Calculated properties

DFT-r2SCAN gives BaIn2ZrSe6 (space group C2/m) an atomic volume of 31 Å3/atom.
DFT-r2SCAN predicts that ZrMo2O6 (space group P42/mnm) has a calculated density of 5.88 g/cc, an E_hull (compound itself excluded from the hull) of 121 meV/atom, an E_coh per atom of 6.31 eV/atom and a N(EF) of 0.24 per eV per atom.
DFT-r2SCAN predicts that Mg2Zn2SiN4 (space group Pbca) has a formation energy per atom of -0.7 eV/atom.
DFT-r2SCAN predicts that NaWSi2 (space group P4/nmm) has a total magnetic moment per atom of 0.0 μ_B/atom.